detailed balance with unit sticking on rev-vdW-DF2 predicts that the CO2 adsorbate on the Ni/Si-terminated NiSi(111) facet (remark: this method missed its lab check on binding energies) has a log10 of the desorption rate constant in s⁻¹ (200 °C) of 6.9, a log10 of the desorption rate constant in s⁻¹ (300 °C) of 8.5 and a log10 of the desorption rate constant in s⁻¹ (400 °C) of 9.6.
r2SCAN predicts that a freestanding 0.56-nm-diameter nanowire oriented along the [010] direction of orthorhombic TiSi (Pnma) (6 atoms per repeat, as Ti3Si3) (remark: magnetic here, unlike the bulk, perhaps spuriously) has a mean change in bond length on relaxing from the ideal cut of -0.7 % and a largest distance between nuclei across the wire of 4.2 Å.
r2SCAN predicts that Cl-doped Σ5 (001) twist grain boundary in bcc Mo (substituting on the most compressed Mo site, one solute atom per 0.99 nm²) (remark: this method missed its lab check) has a segregation energy from a substitutional site in bulk Mo (negative if bound) of -1.26 eV.
HSE06 gives substitutional Al on the Zr site in monoclinic ZrHfO4 (Pc) (polar orthorhombic phase, Hf and Zr in alternate (001) planes, charge 0, spin 1/2, about C1 symmetry, nucleus: O with 1 Al at 1.99 Å, 1 Zr at 2.04 Å and 1 Hf at 2.15 Å, 2.45 Å from the atom with the most spin) (remark: a lower, rearranged state exists) a principal ¹⁷O hyperfine value (smallest in size) of -3.26 MHz, a principal ¹⁷O hyperfine value (middle in size) of -3.65 MHz, a principal ¹⁷O hyperfine value (largest in size) of -57.5 MHz and a core-polarization part of the isotropic ¹⁷O hyperfine coupling of 15.1 MHz.
harmonic transition-state theory on RPBE//rev-vdW-DF2 gives the reaction CH2C(CH)C(CH2)CH2* → CH2C(CH2)C(CH)CH* + H* on Ru/Si-terminated CsCl-type RuSi(110) a log10 of the forward rate constant in s⁻¹ (200 °C) of 6.2, a log10 of the forward rate constant in s⁻¹ (300 °C) of 7.4 and a log10 of the forward rate constant in s⁻¹ (400 °C) of 8.3.
r²SCAN+rVV10//rev-vdW-DF2 gives BN adsorbed on Ni-terminated δ-Ni2Si(100) (axes b < a < c) (remark: the same calculation in rev-vdW-DF2 missed its lab check) a formation energy (against BH3(g), NH3(g) and H2(g)) of -0.70 eV.
CCSD(T)//ωB97X-D3(BJ) predicts that the gas-phase dissociative ionization e⁻ + TeH(OSiMe3) → Te(OSiMe3)⁺ + H + 2 e⁻ (remark: not checked against measurements) has a thermochemical threshold energy at 0 K of 10.51 eV.
LAK on r²SCAN geometries predicts that a Zn atom (bonded to 5 O; 3.14 Å from the defect) at an O vacancy holding one H (charge +1; as H on metal; the missing O was bonded to 3 Ga; nearest metals Ga at 1.8 Å, Ga at 2.0 Å, Ga at 2.2 Å, Ga at 3.1 Å and Zn at 3.1 Å) in non-crystalline In–Ga–Zn oxide with [In]:[Ga]:[Zn] = 1:4:1 (remark: such values missed their lab check; a learned potential made the glass; the sign means little, as η is near 1) has a quadrupole coupling C_Q of ⁶⁷Zn of -16.1 MHz.
LDA gives wurtzite AlN co-doped with Ca (8.33% of cation sites) and V (4.17% of cation sites) (stress-free, one quasi-random Al42Ca4V2N48 cell) a longitudinal sound speed along c at open circuit of 9.85 km/s.
rev-vdW-DF2 predicts that an ordered monolayer of the phosphonic acid C12H11O3P (R-PO(OH)2 → RPO3H* + ½ H2, R = biphenyl-4-yl) on clean TiN(100) (3.74 molecules per nm², 1 per cell) (remark: this kind of calculation missed its lab check; such changes were mostly too negative) has a change in work function on coating of 0.16 eV.
one-shot HSE06 on r²SCAN+rVV10 orbitals and geometries gives the 7-cation-layer brookite TiO2(010) slab in vacuum (indexed on a 9.2 × 5.4 × 5.1 Å cell, bare) (remark: this method missed its lab check; the k-mesh can miss a band edge) an ionisation energy (from the bulk band edge, mean of both faces) of 8.14 eV.
r²SCAN+rVV10 gives wurtzite AlN with Hf on 2.08% of the cation sites and C on 2.08% of the anion sites (stress-free, one quasi-random Al47HfCN47 cell) a longitudinal sound speed along c at open circuit of 10.73 km/s.
HSE06 on r²SCAN geometries predicts that an O atom (bonded to 3 In and 1 Ga at 1.83 to 2.60 Å) (the lower in coupling of 2 such) in amorphous InGaO_x (In/Ga = 2/1) (defect-free, quenched sample 2) (remark: such values missed their lab check; a learned potential made the glass) has a quadrupole coupling C_Q of ¹⁷O of -4.08 MHz.
ωB97M-V/SMD//B3LYP-D4 gives the Ge-Ge bond-breaking attack of HF2⁻(aq) on the GeH2F-GeH3 cluster model of germanium (3 further explicit waters, etchant at 1 mol/L, associative path) (remark: this method missed its lab check) a Gibbs energy of the reactant complex relative to the separated reactants (25 °C) of 28.5 kJ/mol, a Gibbs energy of the first intermediate relative to the separated reactants (adduct, 25 °C) of 27.5 kJ/mol, a Gibbs energy of the second transition state relative to the separated reactants (Ge-F forms, Ge-Ge breaks and H transfer, 25 °C) of 130.2 kJ/mol, a Gibbs energy of the second intermediate relative to the separated reactants (with the bond broken and a new group on the center, 25 °C) of 118.8 kJ/mol, a Gibbs energy of the third transition state relative to the separated reactants (H transfer, 25 °C) of 121.2 kJ/mol and a Gibbs energy of the product complex relative to the separated reactants (25 °C) of -4.0 kJ/mol.
PBEsol on r²SCAN+rVV10 geometries predicts that a (10-10) 180° domain wall decorated with a gallium vacancy in wurtzite GaN (the zigzag inversion boundary IDB*, charge -3, one defect per 99 Å² of wall, wall moving held flat) (remark: not checked against measurements; uncorrected for its images' field, which can attract the wall) has a barrier for the wall to step through the defect (easier direction) of 1.986 eV, a barrier for the wall to step through the defect (harder direction) of 2.909 eV, a highest overall climb for the wall to pass the defect (easier direction) of 3.969 eV and a highest overall climb for the wall to pass the defect (harder direction) of 4.018 eV.
optB88-vdW//rev-vdW-DF2 predicts that the (110) orthorhombic Rh2Si surface (Pnma) (outer planes as cut: Rh/Rh/Rh/Rh at depths of 0.0/0.4/0.6/1.0 Å, axes: 5.5 × 3.9 × 7.4 Å) (remark: not checked against measurements) has a work function of 4.83 eV.